Simulation summary

formula & symmetry & system & measured & functional & remark & result \\
\hline
monoclinic Ti$_{4}$N$_{4}$SO & No. 8 & - & - & r2SCAN meta-GGA & - & electron effective mass m* 1.00 m0 \\
tetragonal Al$_{2}$CoRu & No. 123 & - & - & revPBE & doubtful & D(E) averaged from about 0.4 eV below to about 0.4 eV above E$_{F}$ 0.568 states/eV per atom \\
hexagonal zirconium(IV) carbide & No. 186 & gallium dopant on a zirconium site ($\mathrm{Ga_{Zr}}$) (site 1 of 3), 1-in-18 replacement & - & LAK & - & theoretical largest gap near E$_{F}$ 1.129 eV; theoretical energy separation between the highest filled and lowest empty states 0.000 eV \\
trigonal Sr$_{2}$SbCl & No. 156 & neutral vacancy on the antimony sublattice ($\mathrm{V_{Sb}}$), 36-atom supercell, elemental reference states & - & GGA-PBEsol & - & E$_{form}$ 3.16 eV \\
tetragonal PtAl(101) & No. 123 & 12.8 Å thick film & - & WC & doubtful: it includes the strain energy of another functional's geometry & E$_{surf}$ 1.22 J/m² \\
tetragonal NbWO$_{4}$(100) & No. 113 & 9.9 Å thick film & - & GGA-PBEsol & - & average nearest-neighbor distance ⟨d$_{NN}$⟩ 1.939 angstrom; film thickness measured between the outermost atomic centers 10.02 angstrom; minimum nearest-neighbour distance 1.873 angstrom \\
hexagonal LaRu$_{3}$B$_{2}$ & No. 191 & chlorine dopant on a boron site ($\mathrm{Cl_{B}}$), 1-in-12 replacement & - & GGA-PBE & - & substitutional energy 2.27 eV \\
tetragonal NaBi(101) & No. 123 & 8.5 Å thick film & - & r²SCAN+rVV10 & - & workfunction 3.69 eV \\
rhombohedral RbScO$_{2}$(11$\bar{2}$0) & No. 166 & 8.0 Å thick film & - & DFT-LDA & - & ionization energy 3.73 eV \\
monoclinic Mo$_{3}$Al$_{8}$ & No. 12 & germanium dopant on an aluminum site ($\mathrm{Ge_{Al}}$) (site 1 of 4), 1-in-24 replacement & - & GGA-PBEsol & - & D(E) averaged from about 0.4 eV below to about 0.4 eV above E$_{F}$ 0.234 states/eV per atom \\
GaBSb2 & P3m1 & Zn substituting for B (site 1 of 2), 1 in 18 & - & r2SCAN meta-GGA & - & D(E) averaged from about 0.4 eV below to about 0.4 eV above E$_{F}$ 0.065 states/eV per atom \\
orthorhombic ordered Zr$_{0.5}$Ti$_{0.5}$Si$_{2}$ & No. 38 & neutral vacancy on the titanium sublattice ($\mathrm{V_{Ti}}$), 30-atom supercell, elemental reference states & - & DFT-LDA & doubtful: it includes the strain energy of another functional's geometry & E$_{form}$ 3.19 eV \\
trigonal Hg$_{3}$S$_{2}$Te & No. 156 & neutral mercury on the tellurium site ($\mathrm{Hg_{Te}}$), 24-atom simulation cell & - & GGA-PBEsol & - & theoretical energy separation between the highest filled and lowest empty states 0.000 eV \\
monoclinic ordered ThSe$_{0.5}$S$_{2.5}$ & No. 6 & 2D sheet, 2-layer & - & r²SCAN+rVV10 & - & theoretical smallest valence-to-conduction band gap at the same k-point 2.243 eV \\
ZrHfC2 & R-3m & (10-10) surface, 3.8 Å film & - & PET-OMat-S (machine-learned potential) & - & E$_{surf}$ 2.67 J/m² \\
beta-trisilicon tetranitride(0001) & - & 7.3 Å thick film & bulk Si3N4 (γ, spinel, Fd-3m): band gap 5.05 eV (direct) & revPBE+D3 & - & theoretical smallest valence-to-conduction band gap at the same k-point 1.922 eV \\
tetragonal platinum dibismuthide & No. 139 & neutral vacancy on the bismuth sublattice ($\mathrm{V_{Bi}}$), in the bismuth-rich limit, using a cell of 27 atoms & - & GGA-PBEsol & doubtful & E$_{form}$ 0.39 eV \\
LiInO2 & P4/nmm & neutral Li-on-In antisite, under +1.5% of biaxial strain in the (001) plane (on the ordered crystal's own axes), 32-atom cell & - & PBE+D3(BJ) & doubtful & total magnetization of the cell 2.001 Bohr magnetons; maximum site-projected spin moment 0.570 Bohr magnetons \\
NbW & Cmme & (010) surface, 4.5 Å film & - & GGA-PBE & doubtful: it includes the strain energy of another functional's geometry & E$_{surf}$ 2.74 J/m² \\
orthorhombic ordered InP$_{0.5}$As$_{0.5}$(100) & No. 31 & 8.6 Å thick film & - & r²SCAN+D3(BJ) & doubtful: it includes the strain energy of another functional's geometry & E$_{surf}$ 0.74 J/m² \\
LaCuSb2 & P4/nmm & (100) surface, 8.7 Å film & - & PET-MAD-S 1.6 (machine-learned potential) & - & E$_{surf}$ 0.74 J/m² \\
bcc indium metal(111) & - & 18.7 Å thick film & - & GGA-PBE & - & average nearest-neighbor distance ⟨d$_{NN}$⟩ 3.223 angstrom; film thickness measured between the outermost atomic centers 16.99 angstrom; minimum nearest-neighbour distance 3.155 angstrom \\
monoclinic AlGa$_{2}$B$_{3}$N$_{6}$ & No. 8 & - & - & mBJ & doubtful & electron effective mass m* 0.47 m0 \\
rhombohedral CoAg & No. 166 & - & - & GGA-PBEsol & - & net magnetic moment μ 0.84 Bohr magnetons per atom \\
Ni4CoGd & Cmmm & - & - & GGA-PBEsol & - & atomic volume 13.2 Å3/atom \\
orthorhombic ordered Hf$_{0.5}$Ti$_{0.5}$Si$_{2}$ & No. 22 & - & - & MACE-MPA-0 (machine-learned potential) & - & modulus of rigidity (Hill average) 94.68 GPa; VRH-averaged elastic modulus E 235.7 GPa \\
MoSi2-type Hf$_{2}$Cu(001) & - & 22.3 Å thick film & - & GGA-PBEsol & - & workfunction 4.03 eV \\
tetragonal SrCa$_{3}$Hf$_{2}$Sn$_{2}$O$_{12}$ & No. 81 & - & - & PBE0 & doubtful: it includes the strain energy of another functional's geometry & mixing energy relative to Sr$_{2}$HfSnO$_{6}$ and Ca$_{2}$HfSnO$_{6}$ in the I4/m structure 3.327 meV/atom \\
monoclinic InSb$_{3}$Te$_{6}$ & No. 8 & neutral vacancy on the tellurium sublattice ($\mathrm{V_{Te}}$) (site 5 of 6), 30-atom simulation cell & - & r²SCAN+D3(BJ) & - & D(E) averaged from about 0.4 eV below to about 0.4 eV above E$_{F}$ 0.228 states/eV per atom \\
2H-aluminium nitride & - & neutral vacancy on the aluminum sublattice ($\mathrm{V_{Al}}$), +2.4% biaxial strain in the (0001) plane, 48-atom supercell & - & GGA-PBEsol & - & total magnetization of the cell 3 Bohr magnetons; maximum site-projected spin moment 0.433 Bohr magnetons \\
monoclinic MoReS$_{4}$ & No. 12 & 2D sheet, 1-layer slab & - & rev-vdW-DF2 & - & D(E) averaged from about 0.2 eV below to about 0.2 eV above E$_{F}$ 0.519 states/eV per atom \\
tetragonal HfWO$_{4}$ & No. 123 & neutral tungsten on the hafnium site ($\mathrm{W_{Hf}}$), 24-atom simulation cell & - & GGA-PBE & - & D(E) averaged from about 0.4 eV below to about 0.4 eV above E$_{F}$ 0.798 states/eV per atom \\